Relaxed structures from a DFT study of Mg on Ta's site at the ⟨100⟩ edge dislocation in Ta (Im-3m)

They can include metastable forms and reference structures, such as a clean host or a free molecule. Learned potentials proposed many of the starting structures, and made any amorphous part.

The defect in the dipole's cell (MgTa407), relaxed in PBEsol with the first 194 atoms held:
408
Lattice="28.0768 0 0 0.112 27.8346 2.3206 0 0 9.2825" pbc="T T T"
Ta 1.74 1.215 2.318
Ta 5.327 1.472 2.318
Ta 8.729 1.502 2.318
Ta 27.883 3.274 2.318
Ta 3.347 3.497 2.319
Ta 10.697 3.538 2.317
Ta 7.019 3.828 2.317
Ta 16.106 5.436 2.319
Ta 22.764 5.365 2.319
Ta 26.097 5.458 2.318
Ta 1.37 5.593 2.318
Ta 12.763 5.572 2.317
Ta 4.778 5.749 2.321
Ta 9.258 5.774 2.313
Ta 17.836 7.697 2.318
Ta 21.106 7.659 2.319
Ta 24.381 7.711 2.319
Ta 14.589 7.81 2.318
Ta 27.636 7.831 2.318
Ta 2.739 8.019 2.319
Ta 11.427 8.005 2.315
Ta 5.71 8.284 2.317
Ta 8.484 8.375 2.315
Ta 19.503 10.005 2.319
Ta 22.727 10.01 2.32
Ta 16.317 10.117 2.317
Ta 25.921 10.127 2.32
Ta 0.963 10.323 2.319
Ta 13.211 10.316 2.317
Ta 4.005 10.595 2.318
Ta 10.188 10.617 2.316
Ta 7.082 10.804 2.316
Ta 27.404 12.641 2.318
Ta 2.404 12.882 2.318
Ta 11.787 12.89 2.317
Ta 5.515 13.109 2.318
Ta 8.672 13.114 2.316
Ta 0.821 15.194 2.319
Ta 3.933 15.4 2.317
Ta 7.101 15.495 2.317
Ta 2.303 17.708 2.317
Ta 5.497 17.825 2.317
Ta 3.844 20.124 2.318
Ta 7.118 20.176 2.318
Ta 5.461 22.47 2.318
Ta 3.756 24.713 2.319
Ta 7.131 24.783 2.318
Ta 1.984 26.882 2.318
Ta 5.442 27.041 2.318
Ta 8.841 27.06 2.318
Ta 3.553 1.359 4.638
Ta 7.043 1.525 4.638
Ta 26.164 3.188 4.639
Ta 1.551 3.376 4.639
Ta 5.207 3.688 4.639
Ta 8.789 3.801 4.638
Ta 21.1 5.344 4.639
Ta 24.431 5.407 4.639
Ta 14.436 5.5 4.639
Ta 27.765 5.52 4.638
Ta 11.097 5.629 4.637
Ta 3.053 5.663 4.64
Ta 6.778 5.936 4.645
Ta 16.206 7.748 4.639
Ta 19.47 7.666 4.639
Ta 22.744 7.674 4.64
Ta 26.014 7.767 4.639
Ta 1.161 7.909 4.639
Ta 12.992 7.902 4.637
Ta 4.266 8.111 4.638
Ta 9.918 8.076 4.635
Ta 7.119 8.6 4.637
Ta 17.903 10.046 4.639
Ta 21.115 9.994 4.641
Ta 24.33 10.056 4.641
Ta 14.75 10.207 4.638
Ta 27.495 10.216 4.64
Ta 2.487 10.444 4.639
Ta 11.692 10.442 4.636
Ta 5.509 10.768 4.638
Ta 8.679 10.779 4.637
Ta 25.858 12.526 4.64
Ta 0.867 12.76 4.639
Ta 3.943 13.016 4.638
Ta 10.246 13.026 4.637
Ta 7.096 13.143 4.637
Ta 2.367 15.309 4.639
Ta 5.514 15.464 4.637
Ta 8.687 15.472 4.638
Ta 3.894 17.779 4.637
Ta 7.109 17.841 4.638
Ta 5.48 20.161 4.638
Ta 3.793 22.427 4.64
Ta 7.124 22.491 4.639
Ta 5.441 24.76 4.639
Ta 3.726 26.98 4.638
Ta 7.143 27.07 4.639
Ta 1.74 1.215 6.959
Ta 5.327 1.472 6.959
Ta 8.729 1.501 6.959
Ta 27.883 3.274 6.959
Ta 3.347 3.497 6.96
Ta 10.697 3.538 6.958
Ta 7.019 3.828 6.959
Ta 16.106 5.436 6.96
Ta 22.764 5.365 6.96
Ta 26.097 5.458 6.959
Ta 1.37 5.593 6.959
Ta 12.763 5.572 6.958
Ta 4.778 5.749 6.962
Ta 9.258 5.774 6.954
Ta 17.836 7.697 6.96
Ta 21.106 7.659 6.961
Ta 24.381 7.711 6.96
Ta 14.589 7.81 6.959
Ta 27.636 7.831 6.959
Ta 2.739 8.019 6.96
Ta 11.427 8.005 6.956
Ta 5.71 8.284 6.958
Ta 8.484 8.375 6.956
Ta 19.503 10.005 6.96
Ta 22.727 10.01 6.962
Ta 16.317 10.117 6.959
Ta 25.921 10.127 6.961
Ta 0.963 10.323 6.96
Ta 13.211 10.316 6.958
Ta 4.005 10.595 6.959
Ta 10.188 10.617 6.957
Ta 7.082 10.804 6.958
Ta 27.404 12.641 6.96
Ta 2.404 12.882 6.959
Ta 11.787 12.89 6.958
Ta 5.515 13.109 6.959
Ta 8.672 13.114 6.957
Ta 0.821 15.194 6.96
Ta 3.933 15.4 6.958
Ta 7.101 15.495 6.958
Ta 2.303 17.708 6.959
Ta 5.497 17.825 6.958
Ta 3.844 20.124 6.959
Ta 7.118 20.176 6.959
Ta 5.461 22.47 6.96
Ta 3.756 24.713 6.96
Ta 7.131 24.783 6.959
Ta 1.984 26.882 6.959
Ta 5.442 27.041 6.959
Ta 8.841 27.06 6.96
Ta 3.553 1.359 9.279
Ta 7.043 1.525 9.279
Ta 26.164 3.188 9.28
Ta 1.551 3.376 9.28
Ta 5.206 3.688 9.28
Ta 8.789 3.801 9.279
Ta 21.1 5.343 9.28
Ta 24.431 5.407 9.279
Ta 14.436 5.5 9.28
Ta 27.765 5.52 9.279
Ta 11.097 5.629 9.277
Ta 3.053 5.663 9.281
Ta 6.778 5.936 9.285
Ta 16.206 7.748 9.28
Ta 19.47 7.666 9.28
Ta 22.744 7.674 9.281
Ta 26.014 7.767 9.28
Ta 1.161 7.909 9.28
Ta 12.992 7.902 9.277
Ta 4.266 8.111 9.279
Ta 9.918 8.076 9.276
Ta 7.119 8.6 9.277
Ta 17.903 10.046 9.279
Ta 21.115 9.994 9.281
Ta 24.33 10.056 9.282
Ta 14.75 10.207 9.279
Ta 27.495 10.216 9.28
Ta 2.487 10.444 9.28
Ta 11.692 10.442 9.277
Ta 5.509 10.768 9.279
Ta 8.679 10.779 9.277
Ta 25.858 12.526 9.28
Ta 0.867 12.76 9.28
Ta 3.943 13.016 9.279
Ta 10.246 13.026 9.278
Ta 7.096 13.143 9.278
Ta 2.367 15.309 9.279
Ta 5.514 15.464 9.278
Ta 8.687 15.472 9.279
Ta 3.894 17.779 9.278
Ta 7.109 17.841 9.278
Ta 5.48 20.161 9.279
Ta 3.793 22.427 9.28
Ta 7.125 22.491 9.279
Ta 5.441 24.76 9.28
Ta 3.726 26.98 9.279
Ta 7.143 27.07 9.279
Ta 19.381 0.774 2.315
Ta 22.781 0.803 2.322
Ta 15.953 0.913 2.318
Ta 26.251 0.965 2.319
Ta 12.313 1.241 2.317
Ta 17.713 3.099 2.317
Ta 21.091 3.054 2.319
Ta 24.467 3.125 2.32
Ta 14.311 3.248 2.319
Ta 19.435 5.353 2.319
Ta 21.127 12.336 2.32
Ta 17.957 12.416 2.319
Ta 24.295 12.437 2.32
Ta 14.844 12.628 2.318
Ta 19.55 14.691 2.32
Ta 22.717 14.725 2.32
Ta 16.419 14.914 2.32
Ta 25.816 14.961 2.319
Ta 13.366 15.2 2.319
Ta 10.263 15.405 2.318
Ta 21.155 16.983 2.32
Ta 17.99 17.136 2.32
Ta 24.204 17.262 2.319
Ta 14.996 17.517 2.32
Ta 27.252 17.514 2.318
Ta 11.901 17.72 2.319
Ta 8.719 17.83 2.318
Ta 19.633 19.221 2.323
Ta 22.452 19.582 2.321
Ta 25.467 19.825 2.318
Ta 16.79 19.854 2.321
Ta 0.59 19.998 2.318
Ta 13.627 20.017 2.319
Ta 10.382 20.138 2.318
Mg 19.311 21.96 2.317
Ta 23.466 22.092 2.317
Ta 26.859 22.239 2.318
Ta 15.411 22.27 2.319
Ta 2.128 22.373 2.319
Ta 12.108 22.397 2.318
Ta 8.79 22.483 2.317
Ta 21.323 24.083 2.319
Ta 17.552 24.261 2.319
Ta 24.891 24.347 2.318
Ta 0.348 24.56 2.318
Ta 13.903 24.596 2.318
Ta 10.508 24.735 2.318
Ta 19.495 26.307 2.319
Ta 22.933 26.401 2.319
Ta 15.925 26.579 2.319
Ta 26.501 26.63 2.319
Ta 12.272 26.922 2.317
Ta 17.68 0.825 4.638
Ta 21.078 0.765 4.639
Ta 24.498 0.863 4.64
Ta 14.171 1.05 4.639
Ta 28.027 1.088 4.639
Ta 10.471 1.426 4.638
Ta 19.4 3.062 4.639
Ta 22.78 3.077 4.639
Ta 16.022 3.163 4.639
Ta 12.563 3.35 4.638
Ta 17.768 5.383 4.64
Ta 19.539 12.355 4.642
Ta 22.715 12.371 4.642
Ta 16.393 12.513 4.639
Ta 13.311 12.755 4.639
Ta 21.132 14.684 4.644
Ta 17.976 14.788 4.646
Ta 24.28 14.828 4.641
Ta 14.899 15.07 4.643
Ta 27.355 15.075 4.638
Ta 11.822 15.314 4.64
Ta 19.544 17.038 4.64
Ta 22.699 17.087 4.644
Ta 25.726 17.393 4.637
Ta 0.726 17.616 4.637
Ta 13.464 17.628 4.64
Ta 10.317 17.791 4.64
Ta 21.059 19.288 4.624
Ta 23.944 19.719 4.636
Ta 15.225 19.928 4.637
Ta 27.062 19.921 4.635
Ta 2.211 20.064 4.638
Ta 12.013 20.091 4.638
Ta 8.753 20.17 4.639
Ta 17.134 22.216 4.611
Ta 25.182 22.166 4.639
Ta 0.465 22.31 4.638
Ta 13.79 22.332 4.647
Ta 10.452 22.452 4.639
Ta 19.447 24.048 4.625
Ta 23.083 24.194 4.637
Ta 15.673 24.475 4.631
Ta 26.686 24.461 4.635
Ta 2.064 24.646 4.639
Ta 12.204 24.67 4.639
Ta 8.822 24.776 4.64
Ta 21.18 26.314 4.64
Ta 17.761 26.397 4.626
Ta 24.705 26.504 4.645
Ta 0.216 26.759 4.637
Ta 14.07 26.774 4.64
Ta 10.548 27.007 4.639
Ta 16.513 17.371 4.651
Ta 18.269 19.697 4.671
Ta 21.594 21.952 4.778
Ta 19.381 0.774 6.962
Ta 22.781 0.803 6.958
Ta 15.954 0.912 6.96
Ta 26.251 0.965 6.96
Ta 12.313 1.241 6.959
Ta 17.713 3.099 6.96
Ta 21.091 3.053 6.96
Ta 24.467 3.125 6.958
Ta 14.312 3.247 6.958
Ta 19.435 5.353 6.96
Ta 21.127 12.343 6.962
Ta 17.96 12.424 6.96
Ta 24.294 12.437 6.961
Ta 14.848 12.633 6.959
Ta 19.556 14.717 6.961
Ta 22.715 14.734 6.961
Ta 16.431 14.931 6.961
Ta 25.819 14.955 6.96
Ta 13.364 15.194 6.96
Ta 10.262 15.407 6.959
Ta 21.146 17.034 6.962
Ta 18.029 17.196 6.962
Ta 24.209 17.25 6.96
Ta 14.997 17.507 6.961
Ta 27.256 17.509 6.96
Ta 11.899 17.718 6.96
Ta 8.719 17.831 6.959
Ta 19.732 19.435 6.963
Ta 22.504 19.59 6.961
Ta 16.774 19.827 6.963
Ta 25.489 19.81 6.96
Ta 0.592 19.996 6.959
Ta 13.634 20.024 6.96
Ta 10.387 20.141 6.959
Ta 18.958 22.05 6.964
Ta 23.525 22.093 6.959
Ta 26.87 22.236 6.96
Ta 15.468 22.266 6.96
Ta 2.129 22.373 6.96
Ta 12.123 22.399 6.958
Ta 8.789 22.484 6.958
Ta 21.196 24.021 6.959
Ta 17.543 24.282 6.959
Ta 24.933 24.365 6.959
Ta 0.35 24.56 6.959
Ta 13.921 24.586 6.959
Ta 10.513 24.736 6.96
Ta 19.481 26.35 6.959
Ta 22.913 26.37 6.959
Ta 15.931 26.581 6.959
Ta 26.512 26.635 6.96
Ta 12.276 26.921 6.958
Ta 21.591 21.953 9.135
Ta 17.672 0.836 9.28
Ta 21.084 0.777 9.281
Ta 24.502 0.866 9.281
Ta 14.17 1.051 9.28
Ta 28.023 1.085 9.28
Ta 10.468 1.427 9.279
Ta 19.401 3.057 9.281
Ta 22.78 3.078 9.28
Ta 16.017 3.165 9.28
Ta 12.564 3.349 9.279
Ta 17.768 5.385 9.281
Ta 19.539 12.355 9.281
Ta 22.715 12.371 9.282
Ta 16.392 12.513 9.279
Ta 13.311 12.755 9.279
Ta 21.132 14.685 9.278
Ta 17.975 14.789 9.277
Ta 24.28 14.828 9.28
Ta 14.899 15.07 9.277
Ta 27.356 15.075 9.281
Ta 11.822 15.314 9.28
Ta 19.544 17.038 9.284
Ta 22.699 17.087 9.278
Ta 16.513 17.371 9.273
Ta 25.726 17.394 9.282
Ta 0.726 17.616 9.281
Ta 13.464 17.628 9.28
Ta 10.317 17.79 9.28
Ta 21.06 19.288 9.299
Ta 18.27 19.697 9.256
Ta 23.943 19.719 9.285
Ta 15.224 19.928 9.285
Ta 27.062 19.922 9.284
Ta 2.211 20.064 9.28
Ta 12.013 20.091 9.28
Ta 8.752 20.17 9.279
Ta 17.132 22.217 9.312
Ta 25.181 22.165 9.279
Ta 0.465 22.311 9.282
Ta 13.789 22.332 9.271
Ta 10.453 22.452 9.277
Ta 19.447 24.049 9.294
Ta 23.081 24.194 9.281
Ta 15.672 24.476 9.288
Ta 26.687 24.461 9.284
Ta 2.064 24.646 9.281
Ta 12.204 24.67 9.279
Ta 8.822 24.776 9.278
Ta 21.181 26.314 9.279
Ta 17.76 26.397 9.294
Ta 24.705 26.504 9.275
Ta 0.215 26.759 9.281
Ta 14.07 26.774 9.278
Ta 10.548 27.007 9.278

The defect in the dipole's cell (MgTa407), relaxed in PBEsol with the first 200 atoms held:
408
Lattice="28.0768 0 0 0.112 27.8346 2.3206 0 0 9.2825" pbc="T T T"
Ta 12.309 1.242 2.318
Ta 5.327 1.472 2.318
Ta 8.729 1.502 2.318
Ta 14.313 3.249 2.318
Ta 27.883 3.274 2.318
Ta 3.347 3.497 2.319
Ta 10.697 3.538 2.317
Ta 7.019 3.828 2.317
Ta 16.106 5.436 2.319
Ta 19.435 5.353 2.319
Ta 22.764 5.365 2.319
Ta 26.097 5.458 2.318
Ta 1.37 5.593 2.318
Ta 12.763 5.572 2.317
Ta 4.778 5.749 2.321
Ta 9.258 5.774 2.313
Ta 17.836 7.697 2.318
Ta 21.106 7.659 2.319
Ta 24.381 7.711 2.319
Ta 14.589 7.81 2.318
Ta 27.636 7.831 2.318
Ta 2.739 8.019 2.319
Ta 11.427 8.005 2.315
Ta 5.71 8.284 2.317
Ta 8.484 8.375 2.315
Ta 19.503 10.005 2.319
Ta 22.727 10.01 2.32
Ta 16.317 10.117 2.317
Ta 25.921 10.127 2.32
Ta 0.963 10.323 2.319
Ta 13.211 10.316 2.317
Ta 4.005 10.595 2.318
Ta 10.188 10.617 2.316
Ta 7.082 10.804 2.316
Ta 2.404 12.882 2.318
Ta 11.787 12.89 2.317
Ta 5.515 13.109 2.318
Ta 8.672 13.114 2.316
Ta 3.933 15.4 2.317
Ta 10.266 15.406 2.318
Ta 7.101 15.495 2.317
Ta 5.497 17.825 2.317
Ta 8.721 17.83 2.318
Ta 7.118 20.176 2.318
Ta 5.461 22.47 2.318
Ta 8.789 22.482 2.318
Ta 7.131 24.783 2.318
Ta 5.442 27.041 2.318
Ta 8.841 27.06 2.318
Ta 3.553 1.359 4.638
Ta 10.469 1.425 4.638
Ta 7.043 1.525 4.638
Ta 1.551 3.376 4.639
Ta 12.562 3.352 4.638
Ta 5.207 3.688 4.639
Ta 8.789 3.801 4.638
Ta 17.769 5.387 4.64
Ta 24.431 5.407 4.639
Ta 14.436 5.5 4.639
Ta 27.765 5.52 4.638
Ta 11.097 5.629 4.637
Ta 3.053 5.663 4.64
Ta 6.778 5.936 4.645
Ta 16.206 7.748 4.639
Ta 19.47 7.666 4.639
Ta 22.744 7.674 4.64
Ta 26.014 7.767 4.639
Ta 1.161 7.909 4.639
Ta 12.992 7.902 4.637
Ta 4.266 8.111 4.638
Ta 9.918 8.076 4.635
Ta 7.119 8.6 4.637
Ta 17.903 10.046 4.639
Ta 21.115 9.994 4.641
Ta 24.33 10.056 4.641
Ta 14.75 10.207 4.638
Ta 27.495 10.216 4.64
Ta 2.487 10.444 4.639
Ta 11.692 10.442 4.636
Ta 5.509 10.768 4.638
Ta 8.679 10.779 4.637
Ta 0.867 12.76 4.639
Ta 13.315 12.758 4.638
Ta 3.943 13.016 4.638
Ta 10.246 13.026 4.637
Ta 7.096 13.143 4.637
Ta 11.829 15.316 4.639
Ta 5.514 15.464 4.637
Ta 8.687 15.472 4.638
Ta 3.894 17.779 4.637
Ta 7.109 17.841 4.638
Ta 10.322 17.789 4.639
Ta 5.48 20.161 4.638
Ta 8.754 20.169 4.639
Ta 7.124 22.491 4.639
Ta 5.441 24.76 4.639
Ta 8.823 24.775 4.639
Ta 3.726 26.98 4.638
Ta 10.546 27.007 4.639
Ta 7.143 27.07 4.639
Ta 12.309 1.242 6.959
Ta 5.327 1.472 6.959
Ta 8.729 1.501 6.959
Ta 14.313 3.249 6.96
Ta 27.883 3.274 6.959
Ta 3.347 3.497 6.96
Ta 10.697 3.538 6.958
Ta 7.019 3.828 6.959
Ta 16.106 5.436 6.96
Ta 19.435 5.353 6.96
Ta 22.764 5.365 6.96
Ta 26.097 5.458 6.959
Ta 1.37 5.593 6.959
Ta 12.763 5.572 6.958
Ta 4.778 5.749 6.962
Ta 9.258 5.774 6.954
Ta 17.836 7.697 6.96
Ta 21.106 7.659 6.961
Ta 24.381 7.711 6.96
Ta 14.589 7.81 6.959
Ta 27.636 7.831 6.959
Ta 2.739 8.019 6.96
Ta 11.427 8.005 6.956
Ta 5.71 8.284 6.958
Ta 8.484 8.375 6.956
Ta 19.503 10.005 6.96
Ta 22.727 10.01 6.962
Ta 16.317 10.117 6.959
Ta 25.921 10.127 6.961
Ta 0.963 10.323 6.96
Ta 13.211 10.316 6.958
Ta 4.005 10.595 6.959
Ta 10.188 10.617 6.957
Ta 7.082 10.804 6.958
Ta 2.404 12.882 6.959
Ta 11.787 12.89 6.958
Ta 5.515 13.109 6.959
Ta 8.672 13.114 6.957
Ta 3.933 15.4 6.958
Ta 10.266 15.406 6.959
Ta 7.101 15.495 6.958
Ta 5.497 17.825 6.958
Ta 8.721 17.83 6.959
Ta 7.118 20.176 6.959
Ta 5.461 22.47 6.96
Ta 8.789 22.482 6.959
Ta 7.131 24.783 6.959
Ta 5.442 27.041 6.959
Ta 8.841 27.06 6.96
Ta 3.553 1.359 9.279
Ta 10.469 1.425 9.279
Ta 7.043 1.525 9.279
Ta 1.551 3.376 9.28
Ta 12.562 3.352 9.279
Ta 5.206 3.688 9.28
Ta 8.789 3.801 9.279
Ta 17.769 5.387 9.281
Ta 24.431 5.407 9.279
Ta 14.436 5.5 9.28
Ta 27.765 5.52 9.279
Ta 11.097 5.629 9.277
Ta 3.053 5.663 9.281
Ta 6.778 5.936 9.285
Ta 16.206 7.748 9.28
Ta 19.47 7.666 9.28
Ta 22.744 7.674 9.281
Ta 26.014 7.767 9.28
Ta 1.161 7.909 9.28
Ta 12.992 7.902 9.277
Ta 4.266 8.111 9.279
Ta 9.918 8.076 9.276
Ta 7.119 8.6 9.277
Ta 17.903 10.046 9.279
Ta 21.115 9.994 9.281
Ta 24.33 10.056 9.282
Ta 14.75 10.207 9.279
Ta 27.495 10.216 9.28
Ta 2.487 10.444 9.28
Ta 11.692 10.442 9.277
Ta 5.509 10.768 9.279
Ta 8.679 10.779 9.277
Ta 0.867 12.76 9.28
Ta 13.315 12.758 9.279
Ta 3.943 13.016 9.279
Ta 10.246 13.026 9.278
Ta 7.096 13.143 9.278
Ta 11.829 15.316 9.28
Ta 5.514 15.464 9.278
Ta 8.687 15.472 9.279
Ta 3.894 17.779 9.278
Ta 7.109 17.841 9.278
Ta 10.322 17.789 9.28
Ta 5.48 20.161 9.279
Ta 8.754 20.169 9.28
Ta 7.125 22.491 9.279
Ta 5.441 24.76 9.28
Ta 8.823 24.775 9.28
Ta 3.726 26.98 9.279
Ta 10.546 27.007 9.279
Ta 7.143 27.07 9.279
Ta 19.387 0.772 2.318
Ta 22.783 0.789 2.318
Ta 15.949 0.917 2.319
Ta 26.235 0.951 2.319
Ta 1.741 1.217 2.318
Ta 17.717 3.101 2.318
Ta 21.094 3.052 2.319
Ta 24.466 3.121 2.318
Ta 21.123 12.335 2.321
Ta 17.956 12.426 2.319
Ta 24.294 12.433 2.32
Ta 14.851 12.637 2.318
Ta 27.405 12.64 2.319
Ta 19.55 14.712 2.323
Ta 22.712 14.718 2.322
Ta 16.437 14.943 2.319
Ta 25.824 14.951 2.321
Ta 0.822 15.193 2.319
Ta 13.373 15.197 2.318
Ta 21.141 17.019 2.314
Ta 18.038 17.214 2.322
Ta 24.224 17.232 2.325
Ta 15.014 17.517 2.321
Ta 27.261 17.513 2.319
Ta 2.304 17.706 2.318
Ta 11.907 17.716 2.318
Ta 19.744 19.463 2.31
Ta 22.517 19.524 2.342
Ta 16.794 19.823 2.322
Ta 25.491 19.816 2.316
Ta 0.594 20.003 2.32
Ta 13.632 20.021 2.318
Ta 3.845 20.122 2.318
Ta 10.388 20.136 2.318
Ta 23.464 22.098 2.294
Ta 26.862 22.238 2.329
Ta 15.458 22.258 2.321
Ta 2.132 22.377 2.321
Ta 12.116 22.397 2.317
Ta 21.2 24.027 2.308
Ta 17.489 24.318 2.322
Ta 24.893 24.339 2.309
Ta 0.346 24.561 2.319
Ta 13.91 24.584 2.315
Ta 3.758 24.714 2.319
Ta 10.509 24.733 2.318
Ta 19.492 26.333 2.313
Ta 22.897 26.354 2.306
Ta 15.894 26.609 2.326
Ta 26.493 26.627 2.322
Ta 1.985 26.883 2.319
Ta 12.272 26.92 2.316
Ta 18.918 22.085 2.373
Ta 17.68 0.835 4.635
Ta 21.083 0.763 4.641
Ta 24.496 0.856 4.639
Ta 14.154 1.066 4.639
Ta 28.018 1.082 4.639
Ta 19.403 3.062 4.639
Ta 22.782 3.074 4.64
Ta 16.023 3.167 4.636
Ta 26.164 3.188 4.637
Ta 21.1 5.344 4.639
Ta 19.536 12.363 4.64
Ta 22.711 12.369 4.641
Ta 16.394 12.518 4.638
Ta 25.858 12.525 4.64
Ta 21.129 14.686 4.641
Ta 17.977 14.807 4.641
Ta 24.282 14.818 4.64
Ta 14.908 15.075 4.639
Ta 27.36 15.073 4.639
Ta 2.368 15.308 4.638
Ta 19.545 17.049 4.642
Ta 22.711 17.064 4.64
Ta 16.534 17.389 4.642
Ta 25.739 17.387 4.639
Ta 0.732 17.617 4.639
Ta 13.473 17.625 4.64
Ta 21.088 19.24 4.642
Ta 23.964 19.73 4.641
Ta 18.302 19.757 4.643
Ta 15.228 19.925 4.641
Ta 27.06 19.923 4.639
Ta 2.213 20.068 4.639
Ta 12.014 20.084 4.639
Ta 21.509 21.901 4.644
Ta 17.11 22.203 4.642
Ta 25.164 22.174 4.639
Ta 0.461 22.312 4.64
Ta 13.78 22.329 4.639
Ta 3.796 22.428 4.64
Ta 10.453 22.447 4.638
Ta 19.457 24.037 4.639
Ta 23.02 24.148 4.639
Ta 15.639 24.488 4.639
Ta 26.674 24.461 4.638
Ta 2.062 24.647 4.639
Ta 12.198 24.669 4.639
Ta 21.187 26.324 4.639
Ta 17.75 26.409 4.639
Ta 24.669 26.472 4.639
Ta 0.212 26.758 4.639
Ta 14.05 26.78 4.638
Ta 22.518 19.525 6.939
Ta 18.915 22.086 6.919
Ta 19.381 0.788 6.959
Ta 22.788 0.802 6.96
Ta 15.942 0.928 6.959
Ta 26.239 0.957 6.96
Ta 1.743 1.218 6.959
Ta 17.716 3.105 6.959
Ta 21.092 3.05 6.96
Ta 24.47 3.124 6.959
Ta 21.123 12.335 6.962
Ta 17.955 12.426 6.96
Ta 24.294 12.433 6.961
Ta 14.851 12.636 6.958
Ta 27.405 12.64 6.959
Ta 19.551 14.713 6.96
Ta 22.712 14.718 6.958
Ta 16.436 14.943 6.961
Ta 25.824 14.951 6.96
Ta 0.822 15.194 6.959
Ta 13.372 15.197 6.96
Ta 21.142 17.02 6.968
Ta 18.038 17.215 6.96
Ta 24.225 17.232 6.954
Ta 15.014 17.516 6.96
Ta 27.262 17.513 6.959
Ta 2.304 17.706 6.958
Ta 11.907 17.716 6.961
Ta 19.745 19.465 6.976
Ta 16.794 19.823 6.964
Ta 25.491 19.817 6.964
Ta 0.594 20.003 6.959
Ta 13.632 20.02 6.961
Ta 3.845 20.122 6.958
Ta 10.388 20.136 6.96
Ta 23.465 22.099 6.984
Ta 26.862 22.238 6.95
Ta 15.458 22.257 6.96
Ta 2.132 22.377 6.959
Ta 12.116 22.397 6.96
Ta 21.2 24.027 6.971
Ta 17.488 24.319 6.958
Ta 24.894 24.34 6.968
Ta 0.346 24.561 6.959
Ta 13.909 24.584 6.963
Ta 3.758 24.714 6.959
Ta 10.509 24.733 6.96
Ta 19.492 26.334 6.965
Ta 22.898 26.353 6.972
Ta 15.893 26.61 6.952
Ta 26.492 26.626 6.956
Ta 1.985 26.882 6.958
Ta 12.272 26.921 6.96
Ta 17.68 0.835 9.283
Ta 21.083 0.763 9.278
Ta 24.495 0.856 9.281
Ta 14.154 1.066 9.281
Ta 28.019 1.082 9.28
Ta 19.403 3.061 9.281
Ta 22.782 3.074 9.279
Ta 16.023 3.167 9.283
Ta 26.164 3.188 9.281
Ta 21.1 5.344 9.281
Ta 19.536 12.359 9.281
Ta 22.712 12.364 9.283
Ta 16.393 12.518 9.28
Ta 25.862 12.523 9.281
Ta 21.131 14.672 9.281
Ta 17.975 14.802 9.282
Ta 24.289 14.807 9.281
Ta 14.908 15.076 9.28
Ta 27.359 15.077 9.28
Ta 2.367 15.308 9.279
Ta 19.544 17.03 9.282
Ta 22.732 17.034 9.281
Ta 16.53 17.389 9.283
Ta 25.738 17.395 9.28
Ta 0.73 17.62 9.28
Ta 13.475 17.628 9.281
Ta 21.147 19.147 9.283
Ta 18.315 19.738 9.284
Ta 23.953 19.747 9.282
Ta 15.236 19.934 9.282
Ta 27.069 19.919 9.281
Ta 2.217 20.066 9.28
Ta 12.016 20.084 9.28
Mg 21.184 21.895 9.28
Ta 17.121 22.19 9.283
Ta 25.233 22.175 9.28
Ta 0.472 22.311 9.281
Ta 13.784 22.333 9.281
Ta 3.793 22.427 9.281
Ta 10.456 22.447 9.279
Ta 19.315 24.126 9.281
Ta 23.047 24.158 9.281
Ta 15.67 24.48 9.28
Ta 26.693 24.472 9.281
Ta 2.066 24.647 9.28
Ta 12.2 24.67 9.28
Ta 21.183 26.294 9.279
Ta 17.71 26.456 9.28
Ta 24.688 26.482 9.281
Ta 0.215 26.76 9.28
Ta 14.062 26.776 9.28
